zinc-blende CdTe (F-43m), P on Te's site, charge -1, atom: Cd with 1 P at 2.51 Å and 3 Te at 2.90 Å, 2.5 Å from the defect by HSE06 ΔSCF on r²SCAN geometries (remark: such values missed their lab check, which had only other elements) => Cd 3d core-level binding energy shift from the defect-free crystal -0.57 eV